Simulation summary

Compound	Space group	Method	Energy relative to the P4/mmm ordering with 33% unlike pairs [meV/atom]
BaHf2O6Sr	Fm-3m	MACE-MPA-0 (machine-learned potential)	3.259